{"compound": "Au₂SiS₃", "space_group": "#36", "method": "PBEsol", "formation energy per atom [eV per atom]": -0.30}
{"compound": "InGaPAs", "space_group": "P3m1", "method": "rSCAN", "remark": "doubtful: it includes the strain energy of another functional's geometry", "formation energy per atom [eV per atom]": -0.38}
{"compound": "ZrAuCl₆", "space_group": "#2", "method": "PET-OMat-S (machine-learned potential)", "remark": "doubtful: it includes the strain energy of another functional's geometry", "formation energy per atom [eV per atom]": -1.33}
{"compound": "InSbCl6", "space_group": "P312", "method": "PET-MAD-S 1.6+D3(BJ) (machine-learned potential)", "formation energy per atom [eV per atom]": -1.22}
{"compound": "Y6NbO12", "space_group": "R-3", "method": "MACE-MPA-0 (machine-learned potential)", "formation energy per atom [eV per atom]": -3.49}
{"compound": "MgZn₅Se₆", "space_group": "#8", "method": "WC", "formation energy per atom [eV per atom]": -0.71}
{"compound": "MgSe₂", "space_group": "#58", "method": "PBEsol", "formation energy per atom [eV per atom]": -0.80}
{"compound": "ordered Mg₀.₆Cd₀.₂Hg₀.₂Se₀.₂Te₀.₈", "space_group": "#8", "method": "r2SCAN", "formation energy per atom [eV per atom]": -0.82}
{"compound": "AgAuCdSiS₄", "space_group": "#82", "method": "HSE06", "formation energy per atom [eV per atom]": -0.47}
{"compound": "MgLaAu₂Zn₂", "space_group": "#164", "method": "revTPSS", "formation energy per atom [eV per atom]": -0.51}
{"compound": "NbZr4TiN6", "space_group": "P4mm", "method": "PET-OMat-S (machine-learned potential)", "formation energy per atom [eV per atom]": -1.64}
{"compound": "KBaV₂O₆", "space_group": "#225", "method": "GAM", "formation energy per atom [eV per atom]": -1.99}
{"compound": "NaZn₂AlS₄", "space_group": "#121", "method": "r2SCAN", "formation energy per atom [eV per atom]": -1.17}
{"compound": "AgZnInSeS₂", "space_group": "#1", "method": "SevenNet-0+D3(BJ) (machine-learned potential)", "formation energy per atom [eV per atom]": -0.54}
{"compound": "AgCuAl₂", "space_group": "#47", "method": "LDA", "formation energy per atom [eV per atom]": -0.11}
{"compound": "NdHI₂", "space_group": "#194", "method": "SCAN+rVV10", "remark": "doubtful: it includes the strain energy of another functional's geometry", "formation energy per atom [eV per atom]": -1.56}
{"compound": "Rb₂SrCdAs₂", "space_group": "#115", "method": "MS2", "remark": "doubtful: it includes the strain energy of another functional's geometry", "formation energy per atom [eV per atom]": -0.64}
{"compound": "InSiO3", "space_group": "P-31m", "method": "PBEsol", "formation energy per atom [eV per atom]": -1.98}
{"compound": "La₄As", "space_group": "#221", "method": "LDA", "formation energy per atom [eV per atom]": -0.28}
{"compound": "Zr₂CSi", "space_group": "#194", "method": "PET-OMAD-S (machine-learned potential)", "formation energy per atom [eV per atom]": -0.86}
{"compound": "Ga₂NP", "space_group": "#31", "method": "PET-OMAD-S (machine-learned potential)", "formation energy per atom [eV per atom]": -0.30}
{"compound": "ScNiGa", "space_group": "#194", "method": "HSE06", "remark": "doubtful: it includes the strain energy of another functional's geometry", "formation energy per atom [eV per atom]": -0.68}
{"compound": "Rb₂VF₄", "space_group": "#139", "method": "WC", "remark": "doubtful: it includes the strain energy of another functional's geometry", "formation energy per atom [eV per atom]": -2.81}
{"compound": "Zr₃MoIr₂", "space_group": "#65", "method": "mBEEF", "formation energy per atom [eV per atom]": -0.69}
{"compound": "LuMgPO", "space_group": "R-3m", "method": "PBEsol+D3(BJ)", "remark": "doubtful: it includes the strain energy of another functional's geometry", "formation energy per atom [eV per atom]": -2.00}
{"compound": "SrPtAs", "space_group": "#187", "method": "r2SCAN", "formation energy per atom [eV per atom]": -1.17}
{"compound": "ordered Zn₀.₂₅Cd₀.₇₅S₀.₅Se₀.₅", "space_group": "#8", "method": "r2SCAN", "formation energy per atom [eV per atom]": -0.80}
{"compound": "Hf₂Ti₂CN₃", "space_group": "#65", "method": "MACE-MPA-0 (machine-learned potential)", "formation energy per atom [eV per atom]": -1.60}
{"compound": "B₇NAs₆", "space_group": "#119", "method": "PBEsol", "formation energy per atom [eV per atom]": 0.06}
{"compound": "Pd₅In", "space_group": "#155", "method": "HSE06", "formation energy per atom [eV per atom]": -0.44}
{"compound": "Ag₂LaYSe₄", "space_group": "#10", "method": "r2SCAN+D3(BJ)", "remark": "doubtful: it includes the strain energy of another functional's geometry", "formation energy per atom [eV per atom]": -1.42}
{"compound": "ordered InP₀.₂₅As₀.₅Sb₀.₂₅", "space_group": "#111", "method": "SCAN+rVV10", "formation energy per atom [eV per atom]": -0.23}